- Rb5NaO2Te (P4/mmm), neutral Te vacancy, 36-atom cell: r2SCAN+D4 net spin moment of the cell 0.000 μB, largest spin moment on one atom 0.008 μB
- V2AgO6 (P-1): HSE06 hybrid DFT largest spin moment on one atom 0.551 μB
- tetragonal CdFrP (P4/nmm), (100)-oriented surface, 11.2 Å slab: PET-MAD-S 1.6+D3(BJ) (machine-learned potential) surface energy 0.49 J/m2
- trigonal ordered W0.5Mo0.5AlN2 (P3m1), P atom occupying a N lattice site (next to 4 Al), substituted fraction x = 1/16: r2SCAN+SOC substitution energy 5.16 eV
- cubic Al4Cu4La3 (I-43m): DFT (PBEsol) formation energy -0.31 eV/atom
- GaAlPAs (P3m1), (11-20) surface, 7.8 Å film: PBEsol+D3 ionization energy 5.52 eV
- rhombohedral Po2Bi2S (R-3m), sheet, 2 ML: HSEsol electron affinity 4.47 eV
- tetragonal GaInMg2Ba (I4mm), neutral antisite Ba on the Mg sublattice, 25-atom simulation cell, with respect to the elemental phases: HSE06 hybrid DFT (remark: doubtful: it includes the strain energy of another functional's geometry) formation energy 1.28 eV
- tetragonal Zn2Pd2Ca (P4/mbm), Ag atom occupying a Pd lattice site, substituted fraction x = 1/12: r2SCAN meta-GGA density of states within about 0.4 eV of the Fermi level 0.335 states/eV per atom
- SmTlSe2 (R-3m): HSE06 hybrid DFT (remark: doubtful: the run may have ended in a false, metastable or unconverged electronic or spin state) density of states within about 0.2 eV of the Fermi level 0.809 states/eV per atom, spin polarisation near the Fermi level 77.24 %, largest spin moment on one atom 5.433 μB
- monoclinic Al2CuTi3 (P2/m), (001)-oriented surface, 13.7 Å slab: vdW-DF3-opt2 work function 4.44 eV
- tetragonal AgPd2Ti2 (P4/mbm), (100)-oriented surface, 3.7 Å slab: HSE06 hybrid DFT work function 3.98 eV